- Al3B4N7 [R3m], -1% uniaxial strain along [11-20]: r²SCAN harmonic mean of the directional hole effective masses 0.886 m_0, energy relative to the unstrained structure 1.099 meV atom⁻¹, axial stress under uniaxial loading (tensile positive) -4.199 GPa